Simulation summary

1. one indium atom incorporated on the silicon sublattice of NiSi at 4.9 Å below the Ni/Si-terminated (111) face, axes chosen so that b < a < c: BEEF-vdW on rescaled rev-vdW-DF2 geometries (remark: the same calculation in rev-vdW-DF2 missed its lab check on pure metals) substitution energy (In taken from gaseous InH3 minus 3/2 H2, Si returned to solid Si) -0.70 eV